Calculated properties

1. C12H8MnN4S2 in C2/c: r²SCAN+rVV10 and HSE06 highest polar longitudinal frequency 3222 cm-1
2. Ag3VSeS3 in R3m: r²SCAN and r²SCAN+rVV10 highest polar longitudinal frequency 407 cm-1
3. Ba2NiO6H6 in P2_1/c: r²SCAN+U and HSE06 highest polar longitudinal frequency 3738 cm-1
4. InBa3Se4Br in I4/mcm: r²SCAN and r²SCAN+rVV10 highest polar longitudinal frequency 257 cm-1
5. Ag2WS4 in P-42m: r²SCAN and r²SCAN+rVV10 highest polar longitudinal frequency 433 cm-1
6. strontium cobalt ruthenium oxide (SrCoRuO6) in P312: r²SCAN+U and HSE06 highest polar longitudinal frequency 709 cm-1
7. lead zirconium oxide in R-3: r²SCAN and r²SCAN+rVV10 highest polar longitudinal frequency 647 cm-1
8. Ca2SiO3Cl2 in I4/m: DFT-r2SCAN highest polar longitudinal frequency 1082 cm-1
9. corundum-type indium sulphide: DFT-r2SCAN highest polar longitudinal frequency 321 cm-1
10. yttrium bismuth selenide (YBiSe3) in R3m: r²SCAN and r²SCAN+rVV10 highest polar longitudinal frequency 228 cm-1
11. CsUO3Cl in P21/m: DFT-r2SCAN highest polar longitudinal frequency 908 cm-1
12. MgKBO3 in P2_13: DFT-r2SCAN highest polar longitudinal frequency 1392 cm-1
13. zirconium tungsten oxide (ZrWO4) in I4_1/amd: r²SCAN+U and HSE06 highest polar longitudinal frequency 650 cm-1
14. CuYBaTe2S in Cmcm: r²SCAN and r²SCAN+rVV10 highest polar longitudinal frequency 275 cm-1
15. potassium tetracyanopalladate(II) in P2_1/c: DFT-r2SCAN highest polar longitudinal frequency 2187 cm-1
16. silver copper sulfide in Pnma: DFT-r2SCAN highest polar longitudinal frequency 337 cm-1